Relaxed structures from a DFT study of the reaction Si2Cl6* → SiCl2SiCl3* + Cl* on Ni-terminated δ-Ni2Si(100) (axes b < a < c) precovered with 3.8 Cl per nm²

They can include metastable forms and reference structures, such as a clean host or a free molecule. Learned potentials proposed many of the starting structures, and made any amorphous part.

A slab (Cl4Ni48Si24), relaxed in rev-vdW-DF2 with the first 32 atoms held:
76
Lattice="10.2355 0 0 -0.551 10.2207 0 0 0 25" pbc="T T F"
Ni 0.311 1.679 6
Ni 7.85 4.234 6
Ni 5.154 6.789 6
Ni 2.457 9.344 6
Ni 4.737 0.949 6.646
Ni 2.041 3.504 6.646
Ni 9.58 6.059 6.646
Ni 6.883 8.614 6.646
Si 9.008 0.055 6.872
Si 6.311 2.61 6.872
Si 3.615 5.165 6.872
Si 0.918 7.72 6.872
Si 2.542 1.332 7.232
Si -0.155 3.887 7.232
Si 7.384 6.443 7.232
Si 4.687 8.998 7.232
Ni 8.507 2.226 7.459
Ni 5.81 4.782 7.459
Ni 3.114 7.337 7.459
Ni 0.417 9.892 7.459
Ni 6.777 0.401 8.104
Ni 4.081 2.956 8.104
Ni 1.384 5.511 8.104
Ni 8.923 8.067 8.104
Ni 0.762 2.154 8.508
Ni 8.3 4.709 8.508
Ni 5.604 7.264 8.508
Ni 2.907 9.819 8.508
Ni 9.268 0.329 9.154
Ni 6.571 2.884 9.154
Ni 3.874 5.439 9.154
Ni 1.178 7.994 9.154
Si 5.001 1.213 9.311
Si 2.294 3.771 9.292
Si 9.829 6.337 9.312
Si 7.138 8.883 9.348
Si 8.75 2.467 9.776
Si 6.056 5.03 9.771
Si 3.349 7.596 9.772
Si 0.644 10.147 9.776
Ni 2.792 1.593 9.895
Ni 0.092 4.151 9.895
Ni 7.618 6.688 9.919
Ni 4.92 9.244 9.918
Ni 7.205 0.803 10.517
Ni 9.301 8.515 10.517
Ni 4.557 3.409 10.601
Ni 1.81 6.011 10.6
Ni 5.133 6.766 11.046
Ni 0.402 1.774 11.062
Ni 7.847 4.258 11.074
Ni 2.482 9.342 11.073
Ni 4.662 0.958 11.541
Ni 2.057 3.522 11.53
Ni 9.593 5.984 11.543
Ni 6.819 8.547 11.584
Si 3.595 5.143 11.937
Si 6.277 2.54 12.063
Si 0.851 7.681 12.064
Ni 8.493 2.147 12.166
Si 7.383 6.391 12.235
Si 4.635 8.995 12.235
Ni 0.339 9.873 12.165
Si 2.49 1.316 12.251
Si -0.167 3.835 12.253
Si 8.34 10.152 12.3
Ni 5.795 4.766 12.494
Ni 3.1 7.32 12.491
Ni 6.696 0.381 12.853
Ni 8.907 7.984 12.854
Ni 4.093 2.98 13.061
Ni 1.411 5.522 13.06
Cl 2.797 1.645 14.433
Cl 0.153 4.156 14.435
Cl 5.278 4.225 14.602
Cl 2.601 6.768 14.6
